Computed values

- CaBe2(BO3)2 in R-3: r²SCAN+rVV10 magnetization M 0.00 μB per atom
- ZrLi2Br4Cl2 in C2/c: DFT-HSE06 theoretical band gap Eg 3.97 eV
- NiZnRbF6 in Imma: r²SCAN+U enthalpy of formation -2.44 eV atom⁻¹
- promethium(III) oxide in R-3c: DFT-r2SCAN enthalpy of formation -3.66 eV atom⁻¹